* monoclinic Li₄FeSbO₆ (space group C2, no. 5), calculated at 300 K: r2SCAN+U lattice thermal conductivity 2.8 W/(m K), isotopically pure lattice thermal conductivity 2.8 W/(m K), lattice thermal conductivity in 100 nm grains 2.2 W/(m K), lattice thermal diffusivity 0.82 mm²/s, isochoric heat capacity 3.39 MJ/(m³ K), heat capacity weighted anharmonic linewidth percent of frequency 7.6